Mg6ZnVO8 [P4/mmm] was studied in r2SCAN+U, where its modulus of elasticity in shear equals 121 GPa and its E-modulus equals 295 GPa.
Within DFT-HSE06, Sr₂SbAs₃O₁₂ [P6₃/mcm] is found to have a density of 5.09 g cm⁻³ and an energy relative to competing phases of 10 meV per atom.
OsSbS [P21/c] was studied in r2SCAN+rVV10, where its E_f equals -0.35 eV per atom.
Ba16CuAl6TaSb8S40 [Cm] was studied in HSEsol, where its calculated band gap equals 1.71 eV.
AgB₃O₅ [Pna2₁] was studied in DFT-r2SCAN, where its incompressibility equals 112 GPa.
The (102) surface of TiFeNi4Al2 [P4/mmm] was studied in DFT-r2SCAN, where its surface energy equals 2.26 J m-2.
Within DFT-r2SCAN, the (01-12) surface of PbMg₂ZrO₆ [R3] is found to have a surface energy of 1.29 J m-2.
TiRuTe [F-43m] was studied in DFT-r2SCAN, where its incompressibility equals 158 GPa.